First-principles data

According to DFT (r2SCAN), La3AgIn3Ge2 (P-62m) has an elastic constant (C11) of 90.8 GPa, an elastic constant (C12) of 50.6 GPa, an elastic constant (C13) of 47.5 GPa, an elastic constant (C33) of 122 GPa and an elastic constant (C44) of 48.8 GPa.
According to DFT (r2SCAN), Y4Mg (I4/mmm) has an elastic constant (C11) of 69.5 GPa, an elastic constant (C12) of 15.8 GPa, an elastic constant (C13) of 35.7 GPa, an elastic constant (C33) of 52.1 GPa, an elastic constant (C44) of 42.4 GPa and an elastic constant (C66) of 23.9 GPa.
According to DFT (r2SCAN), W2Mn3Fe (P6_3/mmc, no. 194) has an elastic constant (C11) of 331 GPa, an elastic constant (C12) of 81.5 GPa, an elastic constant (C13) of 95.3 GPa, an elastic constant (C33) of 401 GPa and an elastic constant (C44) of 131 GPa.
At the r²SCAN+U level, BaNi3FeO8 (C2/m, no. 12) shows an elastic constant (C44) of 16.0 GPa, an elastic constant (C55) of 20.5 GPa, an elastic constant (C66) of 77.1 GPa, an elastic constant (C15) of 8.2 GPa, an elastic constant (C25) of -8.7 GPa and an elastic constant (C35) of 1.3 GPa.
According to DFT (r2SCAN), Ni2PdP (Cmcm, no. 63) has an elastic constant (C11) of 266 GPa, an elastic constant (C12) of 152 GPa, an elastic constant (C13) of 182 GPa, an elastic constant (C22) of 274 GPa, an elastic constant (C23) of 158 GPa and an elastic constant (C33) of 295 GPa.
According to DFT (r2SCAN), Sc4Ti3O12 (P1) has an elastic constant (C44) of 87.9 GPa, an elastic constant (C55) of 109 GPa, an elastic constant (C66) of 93.9 GPa, an elastic constant (C14) of -6.1 GPa, an elastic constant (C15) of 25.1 GPa and an elastic constant (C16) of 12.0 GPa.
At the DFT (r2SCAN) level, RbLiSeO4 (P6_3, no. 173) shows an elastic constant (C11) of 47.8 GPa, an elastic constant (C12) of 25.8 GPa, an elastic constant (C13) of 22.4 GPa, an elastic constant (C33) of 74.6 GPa and an elastic constant (C44) of 21.6 GPa.
According to DFT (r2SCAN), BaGa2O4 (Cmc2_1, no. 36) has an elastic constant (C44) of 40.3 GPa, an elastic constant (C55) of 32.4 GPa and an elastic constant (C66) of 33.9 GPa.
At the r²SCAN+rVV10 level, Sr5P8 (C2/m) shows an elastic constant (C11) of 94.5 GPa, an elastic constant (C12) of 27.7 GPa, an elastic constant (C13) of 29.2 GPa, an elastic constant (C22) of 102 GPa, an elastic constant (C23) of 27.7 GPa and an elastic constant (C33) of 93.9 GPa.
At the DFT (r2SCAN) level, Ca4TaN4 (P-1, no. 2) shows an elastic constant (C11) of 175 GPa, an elastic constant (C12) of 49.0 GPa, an elastic constant (C13) of 63.4 GPa, an elastic constant (C22) of 170 GPa, an elastic constant (C23) of 56.1 GPa and an elastic constant (C33) of 179 GPa.
According to DFT (r2SCAN), Fe2Pd6Au (C2/m) has an elastic constant (C11) of 252 GPa, an elastic constant (C12) of 162 GPa, an elastic constant (C13) of 123 GPa, an elastic constant (C22) of 214 GPa, an elastic constant (C23) of 162 GPa and an elastic constant (C33) of 249 GPa.
According to r²SCAN+rVV10, NiPSe4 (C2/m, no. 12) has an elastic constant (C46) of -16.4 GPa.
At the DFT (r2SCAN) level, K3AlO3 (C2/m, no. 12) shows an elastic constant (C11) of 94.3 GPa, an elastic constant (C12) of 20.7 GPa, an elastic constant (C13) of 53.9 GPa, an elastic constant (C22) of 68.2 GPa, an elastic constant (C23) of 24.5 GPa and an elastic constant (C33) of 65.7 GPa.
According to DFT (r2SCAN), Ba4In3Ge (Pmm2, no. 25) has an elastic constant (C44) of 12.1 GPa, an elastic constant (C55) of 14.4 GPa and an elastic constant (C66) of 23.3 GPa.
According to DFT (r2SCAN), Sc4MgIr2Ga (R-3m, no. 166) has an elastic constant (C11) of 181 GPa, an elastic constant (C12) of 89.1 GPa, an elastic constant (C13) of 83.5 GPa, an elastic constant (C33) of 183 GPa, an elastic constant (C44) of 41.1 GPa and an elastic constant (C14) of -8.5 GPa.
At the DFT (r2SCAN) level, Mg2Ag3Zn2 (C2/m, no. 12) shows an elastic constant (C46) of 3.9 GPa.
At the r²SCAN+rVV10 level, BaGeSb (P-6m2, no. 187) shows an elastic constant (C11) of 59.8 GPa, an elastic constant (C12) of 53.2 GPa, an elastic constant (C13) of 20.8 GPa, an elastic constant (C33) of 55.6 GPa and an elastic constant (C44) of 20.9 GPa.
According to DFT (r2SCAN), Lu4Hf3O12 (P-1, no. 2) has an elastic constant (C24) of 9.0 GPa, an elastic constant (C25) of -12.7 GPa, an elastic constant (C26) of 1.8 GPa, an elastic constant (C34) of 2.5 GPa, an elastic constant (C35) of 22.0 GPa and an elastic constant (C36) of -15.9 GPa.
At the DFT (r2SCAN) level, Sr2Ca2Mg (I4/mmm, no. 139) shows an elastic constant (C11) of 26.9 GPa, an elastic constant (C12) of 8.7 GPa, an elastic constant (C13) of 16.2 GPa, an elastic constant (C33) of 17.4 GPa, an elastic constant (C44) of 16.3 GPa and an elastic constant (C66) of 11.9 GPa.
At the r²SCAN+rVV10 level, TeSe3O (P1) shows an elastic constant (C11) of 25.4 GPa, an elastic constant (C12) of 8.7 GPa, an elastic constant (C13) of 8.0 GPa, an elastic constant (C22) of 40.0 GPa, an elastic constant (C23) of 7.7 GPa and an elastic constant (C33) of 24.2 GPa.
According to r²SCAN+rVV10, MnInSn2Se5 (Cmc2_1, no. 36) has an elastic constant (C11) of 78.6 GPa, an elastic constant (C12) of 15.1 GPa, an elastic constant (C13) of 23.5 GPa, an elastic constant (C22) of 26.8 GPa, an elastic constant (C23) of 11.8 GPa and an elastic constant (C33) of 35.7 GPa.
According to DFT (r2SCAN), U3Fe2C5 (I4/mmm) has an elastic constant (C11) of 232 GPa, an elastic constant (C12) of 199 GPa, an elastic constant (C13) of 86.1 GPa, an elastic constant (C33) of 370 GPa, an elastic constant (C44) of 82.6 GPa and an elastic constant (C66) of 118 GPa.
At the DFT (r2SCAN) level, TiV2Fe (Immm, no. 71) shows an elastic constant (C44) of 114 GPa, an elastic constant (C55) of 65.9 GPa and an elastic constant (C66) of 70.6 GPa.
At the DFT (r2SCAN) level, UNiGe (Pnma) shows an elastic constant (C44) of 64.0 GPa, an elastic constant (C55) of 70.3 GPa and an elastic constant (C66) of 70.0 GPa.
At the r²SCAN+rVV10 level, AlS (R-3m, no. 166) shows an elastic constant (C11) of 114 GPa, an elastic constant (C12) of 34.1 GPa, an elastic constant (C13) of 10.4 GPa, an elastic constant (C33) of 35.9 GPa, an elastic constant (C44) of 9.5 GPa and an elastic constant (C14) of 0.9 GPa.
At the r²SCAN+rVV10 level, BaYAlS4 (P2_1/m, no. 11) (remark: elastically unstable) shows an elastic constant (C44) of 19.6 GPa, an elastic constant (C55) of 32.3 GPa, an elastic constant (C66) of -21.4 GPa, an elastic constant (C15) of -20.1 GPa, an elastic constant (C25) of -0.3 GPa and an elastic constant (C35) of 2.1 GPa.
According to DFT (r2SCAN), K4GeO4 (P-1, no. 2) has an elastic constant (C45) of -3.5 GPa, an elastic constant (C46) of -0.8 GPa and an elastic constant (C56) of -0.1 GPa.
At the DFT (r2SCAN) level, La2ZnPdO6 (P21/c) shows an elastic constant (C11) of 249 GPa, an elastic constant (C12) of 132 GPa, an elastic constant (C13) of 135 GPa, an elastic constant (C22) of 192 GPa, an elastic constant (C23) of 115 GPa and an elastic constant (C33) of 254 GPa.
At the DFT (r2SCAN) level, Ti5NbRh6 (Immm) shows an elastic constant (C11) of 300 GPa, an elastic constant (C12) of 145 GPa, an elastic constant (C13) of 180 GPa, an elastic constant (C22) of 344 GPa, an elastic constant (C23) of 163 GPa and an elastic constant (C33) of 286 GPa.
According to DFT (r2SCAN), Ba2RhIrN2 (Pmmm, no. 47) has an elastic constant (C44) of 29.0 GPa, an elastic constant (C55) of 29.5 GPa and an elastic constant (C66) of 22.5 GPa.
At the DFT (r2SCAN) level, TlAg6F12 (R-3) shows an elastic constant (C15) of -1.7 GPa.
At the DFT (r2SCAN) level, SrMg4Sn2 (P4_2/mnm, no. 136) shows an elastic constant (C11) of 73.9 GPa, an elastic constant (C12) of 25.3 GPa, an elastic constant (C13) of 21.6 GPa, an elastic constant (C33) of 97.4 GPa, an elastic constant (C44) of 25.5 GPa and an elastic constant (C66) of 16.0 GPa.